Computed values

* unsupported (101) nanosheet comprising 5 cationic layers of t-ZrO2 (P42/nmc), (a, b, c) = (3.6, 3.6, 5.2) Å for indexing, 2:1 F-for-O exchange on both faces, 1 O replaced per face per 45 Å² cell: one-shot HSE06 on r2SCAN+rVV10 orbitals and geometries (remark: this method missed its lab check; the k-mesh can miss a band edge) ionisation energy from the bulk band edge (mean of both faces) 9.08 eV
* a free-standing (110) film of 6 cation layers cut from tetragonal (P42/nmc) Hf0.5Zr0.5O2, indexed on a 3.6 × 3.6 × 5.2 Å cell, Hf and Zr in alternate planes, with 2 NH3 taken up on each face per 26 Å² cell: HSE06 on r2SCAN+rVV10 geometries (remark: this method missed its lab check; it may have no barrier to the lower form; sensitive to the arrangement of H; only metastable; the k-mesh can miss a band edge) ionisation energy from the bulk band edge (mean of both faces) 6.23 eV
* unsupported (100) nanosheet comprising 6 cationic layers of orthorhombic Pbcn-HfO2, indexed with a = 4.9 Å, b = 5.7 Å, c = 5.2 Å, no adsorbates: r2SCAN+rVV10 (remark: the same calculation in HSE06 missed its lab check; the k-mesh can miss a band edge) ionisation energy from the bulk band edge (mean of both faces) 8.14 eV